{"formula": "an extra K atom in amorphous Na2Si2O5", "case": "Fermi level at mid-gap", "xc": "PBEsol on r2SCAN geometries", "remark": "not checked against measurements; a learned potential made the glass", "most stable charge state [e]": 1}
{"formula": "interstitially incorporated Cu in amorphous Zr2Al2O7", "case": "EF at midgap", "xc": "PBEsol on r2SCAN geometries", "remark": "not checked against measurements; a learned potential made the glass", "most stable charge state [e]": 1}
{"formula": "one Cu interstitial in organosilicate glass (SiCOH) with one CH3 per Si", "case": "EF at midgap", "xc": "r2SCAN meta-GGA", "remark": "not checked against measurements; the glass is a bond-switching model", "most stable charge state [e]": 1}
{"formula": "interstitially incorporated Li in amorphous Al2O3", "case": "EF at midgap", "xc": "HSE06 on r2SCAN geometries", "remark": "not checked against measurements; a learned potential made the glass", "most stable charge state [e]": 1}
{"formula": "interstitially incorporated Be in amorphous InGaZnO4", "case": "EF at midgap", "xc": "r2SCAN meta-GGA", "remark": "not checked against measurements; a learned potential made the glass", "most stable charge state [e]": 2}
{"formula": "interstitial Al in a-SiOₓ with stoichiometry parameter x = 1.5", "case": "EF at midgap", "xc": "r2SCAN meta-GGA", "remark": "not checked against measurements; the glass is a bond-switching model; no lower charge was tried", "most stable charge state [e]": 0.00}
{"formula": "interstitially incorporated Li in amorphous Sc2O3", "case": "EF at midgap", "xc": "PBEsol on r2SCAN geometries", "remark": "not checked against measurements; a learned potential made the glass", "most stable charge state [e]": 1}
{"formula": "interstitially incorporated La in amorphous SiO2", "case": "EF at midgap", "xc": "r2SCAN meta-GGA", "remark": "not checked against measurements; a learned potential made the glass", "most stable charge state [e]": 1}
{"formula": "an extra Sb atom in organosilicate glass (SiCOH) with two methyl groups to three Si", "case": "Fermi level at mid-gap", "xc": "r2SCAN meta-GGA", "remark": "not checked against measurements; the glass is a bond-switching model", "most stable charge state [e]": 0.00}
{"formula": "interstitially incorporated Rb in amorphous Si3N4", "case": "EF at midgap", "xc": "DD-PBE0 on r2SCAN geometries", "remark": "not checked against measurements; a learned potential made the glass; the guest binds to a flaw of the glass in some cells", "most stable charge state [e]": 1}
{"formula": "interstitially incorporated Cu in amorphous HfAl2O5", "case": "EF at midgap", "xc": "r2SCAN meta-GGA", "remark": "not checked against measurements; a learned potential made the glass", "most stable charge state [e]": 1}
{"formula": "interstitially incorporated Co in amorphous Si2N2O", "case": "EF at midgap", "xc": "DD-PBE0 on r2SCAN geometries", "remark": "not checked against measurements; a learned potential made the glass; the guest binds to a flaw of the glass in some cells", "most stable charge state [e]": 1}
{"formula": "GaAs", "sg": "F-43m", "case": "substitutional C on the Ga site at a perfect screw dislocation, Burgers vector 1/2⟨110⟩, line along ⟨110⟩, core structure: glide set, reconstructed with a double period, one defect per 16.0 Å of line", "xc": "HSE06 on r2SCAN geometries", "remark": "not checked against measurements", "most stable charge state (at the core, Fermi level at mid-gap) [e]": 1, "most stable charge state (in the bulk, Fermi level at mid-gap) [e]": 1, "transition level above the bulk valence band (+1/-1, at the core) [eV]": 0.72, "transition level above the bulk valence band (+1/0, in the bulk) [eV]": 1.20, "transition level above the bulk valence band (0/-1, in the bulk) [eV]": 1.21}
{"formula": "an extra La atom in amorphous Si2N2O", "case": "Fermi level at mid-gap", "xc": "r2SCAN meta-GGA", "remark": "not checked against measurements; a learned potential made the glass; the guest binds to a flaw of the glass in some cells", "most stable charge state [e]": 1}
{"formula": "interstitially incorporated K in amorphous MgAl2O4", "case": "EF at midgap", "xc": "PBEsol on r2SCAN geometries", "remark": "not checked against measurements; a learned potential made the glass", "most stable charge state [e]": 1}
{"formula": "interstitial La in a-SiOₓ with stoichiometry parameter x = 1.5", "case": "EF at midgap", "xc": "PBEsol on r2SCAN geometries", "remark": "not checked against measurements; the glass is a bond-switching model", "most stable charge state [e]": 1}
{"formula": "Si", "sg": "Fd-3m", "case": "substitutional Sb on the Si site at the Lomer dislocation core, Burgers vector 1/2⟨110⟩, line along ⟨110⟩, glide plane (001), core structure: 5/7 ring, one defect per 15.4 Å of line", "xc": "HSE06 on r2SCAN geometries", "remark": "not checked against measurements; the crystal between the cell's cores is strongly sheared", "most stable charge state (at the core, Fermi level at mid-gap) [e]": 1, "most stable charge state (in the bulk, Fermi level at mid-gap) [e]": 1, "transition level above the bulk valence band (+1/0, at the core) [eV]": 0.83}
{"formula": "interstitially incorporated Fe in amorphous SiO2", "case": "EF at midgap", "xc": "DD-PBE0 on r2SCAN geometries", "remark": "not checked against measurements; a learned potential made the glass", "most stable charge state [e]": 2}
{"formula": "an extra Y atom in amorphous InGaZnO4", "case": "Fermi level at mid-gap", "xc": "PBEsol on r2SCAN geometries", "remark": "not checked against measurements; a learned potential made the glass", "most stable charge state [e]": 3}
{"formula": "interstitially incorporated Co in amorphous HfO2", "case": "EF at midgap", "xc": "DD-PBE0 on r2SCAN geometries", "remark": "not checked against measurements; a learned potential made the glass", "most stable charge state [e]": 2}